DFT results

Al (#225), Co_Al + N_i defect complex, supercell of 108 sites, d_pair = 1.96 Å, no host neighbors in common, CN(N–Al) = 3 by r²SCAN => minimum N-Al distance 1.84 angstrom